[r2SCAN meta-GGA] Zr6CoSi2 [No. 157], neutral silicon-site vacancy (V_Si), vs. pure elements, 27 atoms/cell: defect formation energy = 3.7 eV